Q: What does r2SCAN give for Mo at the (20$\bar{2}$1)[1$\bar{2}$10] symmetric tilt grain boundary of hcp Ru (substituting for Ru 1.3 Å from the boundary plane, one solute atom per 0.72 nm²) (remark: this method missed its lab check)?
A: The segregation energy from a substitutional site in bulk Ru (negative if bound) is -0.01 eV.